crystal & space group & system & method & remark & result & lab value \\
\hline
InN & - & under biaxial strain of -2.4% in the (11-20) plane & DFT-PBEsol & - & min. optical phonon freq. at Γ (imag. as negative) 80.76 cm⁻¹ & - \\
LaFeO3 & R-3c & at 8 GPa & DFT-PBEsol & - & relative change in volume ΔV/V_0 -4.056 % & - \\
CdHgSeTe & R3m, no. 160 & - & DFT-HSE06 & - & calculated E_g (direct) 0.166 eV & - \\
TaSnS3Se & P3m1, no. 156 & - & PBE+D3(BJ) & - & average volume per atom 21.0 Å³/atom & - \\
Cd2TiSnO6 & R3 & -0.8% biaxial strain in the (0001) plane & PET-MAD-S 1.6 (machine-learned potential) & - & energy difference ΔE with respect to the unstrained lattice 1.707 meV per atom; mean in-plane stress σ_∥ (positive = tensile) -2.718 GPa & - \\
Ag5NiSn2 & Pmm2 & - & PET-OMat-S (machine-learned potential) & - & E_form 0.02 eV atom⁻¹ & - \\
InGa3As4 & P-43m, no. 215 & under biaxial strain of -1.2% in the (001) plane & DFT (LDA) & doubtful: it includes the strain energy of another functional's geometry & energy difference ΔE with respect to the unstrained lattice 0.635 meV per atom & - \\
Cd3P2 & P-3m1, no. 164 & - & r²SCAN+D3(BJ) & - & near-Fermi-level density of states (DOS, window half-width ≈ 0.2 eV) 0.112 states/eV per atom & - \\
scheelite LaNbO4 & - & pressure: 9 GPa & DFT-PBE & - & unit cell dimension a 5.331 Å; c 11.33 Å; density ρ 6.103 g/cm^3; ⟨d_NN⟩ 1.965 Å; minimum first-shell distance around La 2.455 Å; d_max from La to its first coordination shell 2.461 Å & LaNbO4 (monoclinic, C2/c) at ambient pressure: density = 5.906 g/cm³ (powder, X-ray density, XRD unit cell) \\
Ca2ScNbO6 & P4/mmm, no. 123 & - & vdW-DF & - & average volume per atom 13.4 Å³/atom & - \\
InGaAl2NAs3 & Amm2, no. 38 & - & DFT-PBEsol & - & average volume per atom 20.4 Å³/atom & - \\
CoPtSi4 & I41/amd, no. 141 & - & MACE-MPA-0 (machine-learned potential) & - & bulk modulus K 156 GPa & - \\